Task: estimate the PET-OMat-S (machine-learned potential) result for IrB2 (space group Pmmn).
Answer: volume 10 Å³/atom

Q: What does r2SCAN+rVV10 give for PtSnNbS6 (space group P3m1)?
A: The volume is 21 Å³/atom.

Q: What does r²SCAN give for AlScY2N4 (space group Pmmm)?
A: The density is 5.040 g/cm³, the mean distance to the nearest neighbour is 2.293 Å, the lattice constant a is 3.289 Å, the lattice constant b is 4.663 Å, the lattice constant c is 6.568 Å and the mean distance from the Al site to its 6 nearest neighbours is 2.284 Å.

Task: estimate the HSE06 result for HgSe (space group P3221) (+0.8% [1-100] uniaxial strain) (remark: doubtful: two programs disagree under PBEsol).
Answer: mean electron mass 0.52 m_e
As measured, unstrained HgSe (F-43m) has an electron mass of 0.03 m_e (density-of-states).

Q: What does HSE06 give for Al6Cu2AgNi (space group P3m1)?
A: The energy of formation is -0.2 eV/atom.

Q: What does HLE17 give for Zr4MoHfN6 (space group Pm) (uniaxially strained by +2.4% along [001], zero transverse strain)?
A: The calculated band gap is 0.0 eV.

Q: What does PBEsol give for FeMgLiO3 (space group Imm2) (-1.5% [001] uniaxial strain) (remark: doubtful: it relaxed to a cell whose proportions differ from the given one's by over 8%)?
A: The net moment is 0.0 μB/atom.

Q: What does PET-OMat-S (machine-learned potential) give for BiFe2LaO6 (space group R-3) (remark: not the ground state)?
A: The volume is 15 Å³/atom.

Q: What does PBEsol give for In6Ag2AuPd (space group P2) (remark: doubtful: the k-mesh, or the interpolation on it, may be too coarse)?
A: The density of states within about 0.2 eV of the Fermi level is 0.347 states/eV per atom.

Task: estimate the r²SCAN result for ZnCuRhY3Mg3 (space group P-62c) (shear strain of +1.12% between the [1-100] and [11-20] directions).
Answer: density of states within about 0.4 eV of the Fermi level 0.679 states/eV per atom, energy relative to the unstrained cell 0.195 meV/atom and shear stress 0.271 GPa

Task: estimate the LDA result for Y3ScGeBiSe2 (space group Pm).
Answer: density of states within about 0.2 eV of the Fermi level 0.298 states/eV per atom

Task: estimate the HSE06 result for Bi2AuAgSr2 (space group P-4m2).
Answer: lowest optical phonon at the zone centre (negative if imaginary) 41.12 cm⁻¹